Calculated properties

LuNi₂Ge₂ (I4/mmm, no. 139), geometry optimized at the r²SCAN level by HSE06 hybrid DFT → a-axis ρ₀λ figure of merit in the constant-mean-free-path approximation 12.4 ×10⁻¹⁶ Ω m², (ρ₀λ)_c, constant mean free path 8.00 ×10⁻¹⁶ Ω m², ratio λ/⟨σ⟩ of mean free path to direction-averaged conductivity (constant λ) 10.5 ×10⁻¹⁶ Ω m²
Rh2As (Fm-3m), r2SCAN structure by r2SCAN meta-GGA → product of bulk resistivity and electron mean free path, ρ₀λ, for constant mean free path 10.3 ×10⁻¹⁶ Ω m²